{"compound": "a-HfO2 (6.7 OH nm⁻²) bearing Ru(chd)(CO)2* from Ru(chd)(CO)3 → Ru(chd)(CO)2* + CO", "system": "reaction Ru(chd)(CO)2* + H2 → Ru(chd)(CO)(H2)* + CO, supercell area 1.19 nm², p_gas = 10 Pa", "method": "transition-state theory on optB88-vdW//r2SCAN+rVV10", "remark": "not checked against measurements; one patch of a glass that a learned potential made; with estimated vibrations", "log10 of the rate constant of the reaction from the adsorbed state in s⁻¹ (250 °C)": -2.2}